{"formula": "H4SnNBr3", "sg": "R3", "xc": "r2SCAN", "calculated energy gap [eV]": 2.34}
{"formula": "trigonal ZrSnPtS6", "sg": "P3m1, #156", "xc": "mBEEF", "calculated energy gap [eV]": 0.96}